Computed values

- Y,Ge-codoped polar orthorhombic (Pca2_1) HfO2 with Y on 12.5% and Ge on 6.25% of the cation sites and compensating vacancies on 3.12% of the O sites, stress-free, one quasi-random Hf26Y4Ge2O62 cell, single domain, axis 1 the long one and 3 along the polarization as counted from fluorite: r2SCAN+rVV10 (remark: functionals disagree widely) clamped-ion e33 0.49 C/m², relaxed-ion minus clamped-ion piezoelectric constant e33 -1.51 C/m²
- w-Zn0.67Mg0.33O with 2.08% Si and 2.08% compensating vacancies on the cation sublattice, stress-free, one quasi-random Zn30Mg16SiO48 cell, single domain: r2SCAN+rVV10 clamped-ion e33 -0.47 C/m², relaxed-ion minus clamped-ion piezoelectric constant e33 1.94 C/m², elastic constant C33 without internal-strain relaxation 294 GPa
- polar orthorhombic (Pca21) ZrO2 with Ho on 12.5% of the cation sites and compensating vacancies on 3.12% of the O sites, stress-free, one quasi-random Zr28Ho4O62 cell, single domain, axis 1 the long one and 3 along the polarization as counted from fluorite: r2SCAN+rVV10 (remark: a more distorted form of the stress-free polar phase is lower) clamped-ion e33 0.55 C/m², relaxed-ion minus clamped-ion piezoelectric constant e33 -1.62 C/m², elastic constant C33 without internal-strain relaxation 413 GPa
- Pca2₁ HfO2 with Si on 6.25% and Sn on 6.25% of the cation sites, stress-free, one quasi-random Hf28Si2Sn2O64 cell, single domain, axis 1 the long one and 3 along the polarization as counted from fluorite: r2SCAN+rVV10 (remark: the polar phase is strongly distorted) clamped-ion e33 0.40 C/m², relaxed-ion minus clamped-ion piezoelectric constant e33 -2.77 C/m², elastic constant C33 without internal-strain relaxation 468 GPa